Relaxed structures from a DFT study of one Sn atom on free-standing monolayer 1H-WSe2 with two neighbouring empty Se columns

They can include metastable forms and reference structures, such as a clean host or a free molecule. Learned potentials proposed many of the starting structures, and made any amorphous part.

A slab (Se50SnW27), relaxed in r2SCAN+rVV10:
78
Lattice="14.8463 8.5715 0 -14.8463 8.5715 0 0 0 17" pbc="T T F"
Se 0.766 4.148 6.519
Se -2.418 4.221 6.499
Se 4.082 4.209 6.492
Se -5.747 4.275 6.497
Se -7.469 7.143 6.496
Se -4.117 7.135 6.484
Se -0.814 7.129 6.486
Se 2.481 7.101 6.485
Se 5.805 7.134 6.483
Se -10.891 7.167 6.536
Se 9.189 7.176 6.488
Se -9.154 9.976 6.498
Se -5.778 10.001 6.478
Se -2.443 10.018 6.47
Se 0.856 10.001 6.478
Se 4.141 10.01 6.489
Se 7.491 10.004 6.489
Se 10.936 10.016 6.506
Se -7.409 12.856 6.474
Se -4.057 12.888 6.468
Se 2.423 12.948 6.5
Se 5.757 12.869 6.506
Se -0.717 12.953 6.474
Se -2.198 15.823 6.487
Se -12.695 9.81 6.554
W 2.448 5.182 8.149
W 5.77 5.212 8.135
W -5.782 8.091 8.142
W -2.462 8.105 8.141
W 0.839 8.086 8.142
W 4.138 8.084 8.14
W 7.488 8.09 8.139
W 10.901 8.106 8.143
W -7.445 10.947 8.133
W 9.166 10.938 8.146
W -4.098 10.971 8.127
W -0.782 10.982 8.13
W 2.478 10.979 8.148
W -5.721 13.821 8.125
W -2.38 13.868 8.116
W -0.443 16.442 8.15
W 0.51 2.288 8.21
W -2.191 2.373 8.166
W -7.421 5.235 8.156
W -4.093 5.226 8.152
W -0.813 5.221 8.167
W -12.638 7.928 8.22
W -9.142 8.086 8.166
W -10.833 10.881 8.157
W 5.806 10.947 8.152
W 4.079 13.832 8.173
W 0.832 14.033 8.154
Se -2.427 4.241 9.828
Se 0.788 4.215 9.833
Se 4.102 4.234 9.794
Se -5.747 4.269 9.807
Se -7.448 7.146 9.813
Se -4.116 7.146 9.805
Se 2.484 7.112 9.802
Se 5.807 7.129 9.79
Se -0.816 7.152 9.814
Se 9.182 7.159 9.783
Se -9.125 10 9.798
Se -5.77 10.013 9.788
Se -2.447 10.03 9.793
Se 0.843 10.003 9.8
Se 4.138 10.001 9.804
Se 7.491 9.99 9.803
Se 10.923 10.005 9.791
Se -7.399 12.861 9.785
Se -4.058 12.889 9.78
Se -0.741 12.936 9.788
Se 2.412 12.929 9.821
Se 5.768 12.855 9.815
Se -2.229 15.748 9.819
Se -10.843 7.143 9.851
Se -12.55 9.878 9.853
Sn -0.58 1.001 10.532

A slab (Se50SnW27), relaxed in r2SCAN+rVV10:
78
Lattice="14.8463 8.5715 0 -14.8463 8.5715 0 0 0 17" pbc="T T F"
Se 12.527 7.311 6.528
Se -2.417 4.265 6.611
Se 4.155 4.3 6.576
Se 7.503 4.334 6.591
Se -5.755 4.36 6.613
Se -0.778 7.087 6.637
Se -4.089 7.176 6.608
Se 5.829 7.181 6.583
Se 9.156 7.225 6.571
Se -13.932 9.017 6.635
Se -9.014 10.024 6.575
Se -5.686 10.042 6.593
Se -2.378 10.034 6.595
Se 0.882 9.995 6.613
Se 4.169 9.999 6.603
Se 7.47 10.07 6.593
Se 10.819 10.098 6.564
Se -3.999 12.939 6.579
Se 2.564 12.883 6.585
Se 5.783 12.923 6.627
Se -0.661 12.997 6.609
Se 0.822 4.017 6.668
Se 2.493 7.052 6.657
Se -7.473 7.216 6.661
Se -10.927 7.269 6.71
W 5.823 5.282 8.245
W 9.173 5.313 8.226
W 7.488 8.15 8.241
W 10.82 8.211 8.229
W 13.844 8.618 8.221
W -7.34 10.986 8.25
W -4.022 11.018 8.242
W -2.344 13.952 8.225
W -2.384 2.372 8.273
W 2.513 5.089 8.305
W -0.78 5.154 8.307
W -7.412 5.283 8.288
W -4.09 5.275 8.279
W -5.736 8.145 8.273
W -2.428 8.116 8.271
W 0.855 8.081 8.281
W 4.177 8.088 8.266
W -9.132 8.227 8.321
W 2.535 10.938 8.277
W -0.739 11.01 8.259
W 5.808 10.987 8.272
W 9.127 11.019 8.261
W -10.451 11.09 8.316
W 1.079 13.868 8.292
W 4.135 13.857 8.31
W 0.301 2.241 8.366
W -12.81 7.52 8.377
Se -5.747 4.338 9.939
Se 7.528 4.352 9.891
Se -0.789 7.118 9.935
Se 2.507 7.084 9.913
Se -7.432 7.207 9.931
Se -4.088 7.185 9.941
Se 5.855 7.181 9.914
Se 9.165 7.216 9.887
Se 12.506 7.291 9.9
Se 0.868 10.007 9.932
Se 4.176 9.988 9.94
Se 7.481 10.043 9.92
Se -5.669 10.07 9.914
Se -2.392 10.057 9.917
Se 10.812 10.063 9.944
Se -3.999 12.955 9.876
Se -0.7 13.002 9.906
Se 0.821 4.084 10.033
Se -2.442 4.252 9.959
Se 4.23 4.368 9.999
Se -10.883 7.226 10.018
Se -8.902 10.059 10.013
Se 2.546 12.851 9.998
Se 5.803 12.892 9.954
Se -14.233 8.797 10.14
Sn -11.898 10.161 10.472

A slab (Se50SnW27), relaxed in r2SCAN+rVV10:
78
Lattice="14.8463 8.5715 0 -14.8463 8.5715 0 0 0 17" pbc="T T F"
Se 0.787 4.458 6.737
Se -4.284 12.785 6.746
Se 2.672 12.801 6.697
Se -5.703 4.311 6.838
Se 7.333 4.272 6.839
Se -2.397 4.392 6.785
Se -10.893 7.135 6.833
Se 5.798 7.137 6.834
Se -7.494 7.16 6.839
Se -4.135 7.207 6.837
Se 2.491 7.223 6.832
Se 9.109 7.15 6.845
Se -0.826 7.287 6.83
Se -9.228 9.993 6.845
Se -5.862 9.991 6.839
Se 4.219 9.995 6.827
Se 7.537 10.014 6.844
Se -2.465 10.106 6.842
Se 0.855 10.096 6.84
Se 5.863 12.861 6.83
Se -2.499 15.622 6.811
Se 2.151 1.313 6.913
Se 4.025 4.258 6.85
Se 10.965 10.069 6.878
Se -0.706 13.08 6.882
Sn -0.548 0.529 8.502
W 3.943 2.335 8.498
W -2.178 2.649 8.5
W 0.625 2.784 8.5
W 5.702 5.23 8.498
W -7.374 5.253 8.499
W -4.071 5.298 8.499
W 2.417 5.325 8.499
W -0.811 5.386 8.499
W -12.64 7.723 8.5
W -9.196 8.087 8.499
W -5.83 8.103 8.498
W 4.173 8.116 8.499
W 7.466 8.097 8.499
W 10.771 8.129 8.5
W -2.489 8.2 8.499
W 0.845 8.197 8.499
W -7.533 10.933 8.498
W -4.197 10.966 8.498
W 2.576 10.955 8.499
W 5.86 10.957 8.499
W 9.201 10.99 8.499
W -0.792 11.062 8.499
W -2.778 13.663 8.5
W 1.29 13.661 8.501
W -5.825 13.775 8.499
W 4.186 13.796 8.499
W -0.659 15.13 8.502
Se 2.152 1.314 10.086
Se 4.025 4.258 10.146
Se 10.964 10.07 10.122
Se -0.707 13.078 10.118
Se -5.704 4.312 10.161
Se 7.333 4.271 10.158
Se -2.398 4.393 10.214
Se -10.892 7.136 10.166
Se 5.798 7.136 10.163
Se 9.108 7.149 10.154
Se -7.494 7.161 10.158
Se -4.136 7.208 10.16
Se 2.492 7.223 10.165
Se -0.826 7.287 10.167
Se -9.228 9.993 10.152
Se -5.863 9.991 10.157
Se 4.219 9.994 10.171
Se 7.537 10.014 10.155
Se -2.466 10.106 10.155
Se 0.855 10.095 10.158
Se 5.863 12.861 10.168
Se -2.501 15.621 10.191
Se 0.787 4.459 10.261
Se -4.285 12.784 10.251
Se 2.673 12.801 10.303

A slab (Se50SnW27), relaxed in r2SCAN+rVV10:
78
Lattice="14.8463 8.5715 0 -14.8463 8.5715 0 0 0 17" pbc="T T F"
Se 0.779 4.111 6.537
Se -2.436 4.238 6.542
Se -5.759 4.322 6.538
Se -10.853 7.14 6.546
Se -0.812 7.124 6.549
Se 5.804 7.135 6.534
Se -4.11 7.167 6.534
Se 9.163 7.201 6.528
Se 12.578 7.345 6.492
Se -13.829 9.076 6.502
Se -5.751 10.04 6.532
Se 4.15 9.979 6.543
Se 7.472 10.017 6.532
Se -2.418 10.056 6.532
Se 10.841 10.073 6.528
Se -7.388 12.874 6.535
Se -4.01 12.946 6.534
Se 2.516 12.871 6.54
Se 5.794 12.857 6.549
Se 4.092 4.213 6.569
Se 2.475 7.07 6.565
Se -7.462 7.181 6.557
Se -9.168 10.008 6.575
Se 0.853 10.007 6.554
Se -0.656 13.02 6.57
W 13.969 8.672 8.139
W 0.41 2.329 8.236
W -2.344 2.359 8.224
W 2.454 5.132 8.226
W -0.823 5.194 8.215
W 5.786 5.23 8.195
W -7.414 5.255 8.208
W -4.106 5.256 8.203
W 9.142 5.285 8.176
W -12.622 7.61 8.225
W -9.147 8.116 8.22
W -5.767 8.129 8.195
W -2.457 8.128 8.195
W 0.835 8.08 8.208
W 4.147 8.066 8.202
W 7.476 8.109 8.189
W 10.844 8.188 8.18
W 2.516 10.939 8.219
W 5.809 10.94 8.206
W -7.422 10.963 8.193
W -4.072 11.013 8.184
W -0.773 11.016 8.203
W 9.12 10.988 8.199
W 4.146 13.794 8.234
W -2.345 13.973 8.175
W 4.099 2.385 8.299
W 1.066 13.912 8.261
Se -12.576 9.88 9.686
Se 9.167 7.189 9.834
Se -5.74 10.049 9.846
Se -7.371 12.882 9.84
Se -4.016 12.951 9.822
Se 0.757 4.179 9.924
Se -5.755 4.317 9.866
Se -2.453 4.255 9.89
Se 4.142 4.276 9.904
Se -10.788 7.123 9.908
Se -0.824 7.139 9.861
Se 2.478 7.09 9.857
Se 5.82 7.137 9.855
Se -7.44 7.179 9.855
Se -4.111 7.176 9.859
Se 12.558 7.335 9.851
Se -9.079 10.014 9.895
Se 0.839 10.001 9.864
Se 4.161 9.966 9.873
Se 7.479 10.003 9.862
Se -2.436 10.056 9.853
Se 10.822 10.056 9.876
Se 2.538 12.834 9.934
Se 5.815 12.842 9.883
Se -0.714 12.988 9.853
Sn 0.549 16.15 10.508

A slab (Se50SnW27), relaxed in r2SCAN+rVV10:
78
Lattice="14.8463 8.5715 0 -14.8463 8.5715 0 0 0 17" pbc="T T F"
Sn -11.894 10.154 6.527
Se -14.233 8.797 6.86
Se 0.822 4.081 6.968
Se -2.441 4.251 7.041
Se 4.231 4.367 7
Se -10.884 7.225 6.981
Se -8.902 10.059 6.986
Se 2.545 12.849 7.001
Se 5.803 12.892 7.045
Se -5.746 4.337 7.06
Se 7.528 4.351 7.108
Se -0.788 7.116 7.065
Se 2.507 7.082 7.087
Se -7.432 7.206 7.067
Se -4.087 7.184 7.059
Se 5.855 7.18 7.085
Se 9.166 7.216 7.112
Se 12.507 7.29 7.101
Se 0.868 10.005 7.068
Se 4.176 9.987 7.059
Se 7.482 10.042 7.079
Se -5.668 10.069 7.086
Se -2.392 10.055 7.082
Se 10.813 10.063 7.056
Se -3.999 12.953 7.123
Se -0.701 13.001 7.094
W 0.303 2.24 8.637
W -12.813 7.519 8.621
W -2.383 2.372 8.728
W 2.514 5.088 8.695
W -0.779 5.153 8.694
W -7.412 5.282 8.71
W -4.09 5.274 8.721
W -5.736 8.144 8.726
W -2.427 8.114 8.728
W 0.855 8.08 8.719
W 4.177 8.086 8.734
W -9.132 8.226 8.678
W 2.535 10.938 8.722
W -7.339 10.985 8.749
W -0.739 11.009 8.74
W 5.808 10.986 8.726
W 9.127 11.017 8.738
W -10.451 11.088 8.684
W 1.078 13.867 8.707
W 4.135 13.856 8.689
W 5.823 5.282 8.755
W 9.173 5.312 8.774
W 7.488 8.149 8.759
W 10.82 8.21 8.771
W 13.844 8.617 8.78
W -4.021 11.017 8.758
W -2.344 13.951 8.775
Se 0.823 4.016 10.334
Se 2.494 7.051 10.343
Se -7.472 7.215 10.338
Se -10.928 7.269 10.287
Se -2.416 4.265 10.39
Se 4.155 4.298 10.423
Se 7.503 4.333 10.409
Se -5.755 4.359 10.386
Se -0.778 7.087 10.363
Se -4.089 7.175 10.391
Se 5.829 7.18 10.416
Se 9.156 7.224 10.428
Se -13.931 9.013 10.366
Se -9.013 10.023 10.424
Se -5.685 10.041 10.406
Se -2.378 10.033 10.405
Se 0.882 9.994 10.387
Se 4.17 9.998 10.396
Se 7.47 10.069 10.406
Se 10.819 10.098 10.435
Se -3.999 12.938 10.421
Se 2.564 12.882 10.414
Se 5.783 12.922 10.372
Se -0.661 12.996 10.391
Se 12.526 7.31 10.473

A slab (Se50SnW27), relaxed in r2SCAN+rVV10:
78
Lattice="14.8463 8.5715 0 -14.8463 8.5715 0 0 0 17" pbc="T T F"
Sn 0.549 16.149 6.491
Se 0.757 4.18 7.076
Se -5.754 4.317 7.136
Se -2.453 4.255 7.111
Se 4.141 4.276 7.097
Se -10.788 7.122 7.093
Se -0.824 7.14 7.14
Se 2.478 7.091 7.144
Se 5.82 7.137 7.147
Se -7.44 7.179 7.146
Se -4.111 7.176 7.143
Se 12.558 7.335 7.15
Se -9.08 10.015 7.107
Se 0.839 10.001 7.137
Se 4.162 9.966 7.129
Se 7.479 10.003 7.14
Se -2.436 10.056 7.148
Se 10.822 10.056 7.126
Se 2.538 12.834 7.068
Se 5.816 12.842 7.119
Se -0.714 12.988 7.148
Se 9.167 7.189 7.168
Se -5.741 10.05 7.156
Se -7.371 12.882 7.161
Se -4.017 12.952 7.18
Se -12.577 9.88 7.311
W 4.097 2.385 8.703
W 1.066 13.912 8.74
W 0.411 2.33 8.763
W -2.343 2.359 8.777
W 2.453 5.133 8.775
W -0.823 5.195 8.786
W 5.786 5.23 8.807
W -7.415 5.255 8.794
W -4.105 5.256 8.798
W 9.141 5.285 8.826
W -12.621 7.611 8.774
W -9.147 8.116 8.781
W -5.767 8.129 8.807
W -2.457 8.129 8.806
W 0.834 8.081 8.793
W 4.147 8.066 8.8
W 7.476 8.109 8.813
W 10.844 8.189 8.821
W 2.516 10.94 8.782
W 5.809 10.941 8.796
W -7.422 10.963 8.808
W -4.072 11.014 8.818
W -0.773 11.017 8.798
W 9.12 10.988 8.803
W 4.146 13.794 8.767
W -2.345 13.974 8.826
W 13.97 8.672 8.861
Se 4.091 4.213 10.432
Se 2.475 7.07 10.437
Se -7.462 7.181 10.444
Se -9.17 10.008 10.426
Se 0.853 10.007 10.447
Se -0.656 13.021 10.431
Se 0.779 4.111 10.463
Se -2.436 4.238 10.459
Se -5.759 4.323 10.463
Se -10.854 7.14 10.454
Se -0.812 7.124 10.452
Se 5.804 7.135 10.467
Se -4.11 7.168 10.467
Se 9.163 7.201 10.473
Se 12.58 7.346 10.509
Se -13.827 9.078 10.497
Se -5.751 10.04 10.469
Se 4.15 9.98 10.459
Se 7.472 10.017 10.47
Se -2.418 10.057 10.47
Se 10.841 10.074 10.474
Se -7.388 12.874 10.467
Se -4.01 12.947 10.467
Se 2.517 12.871 10.462
Se 5.793 12.857 10.452
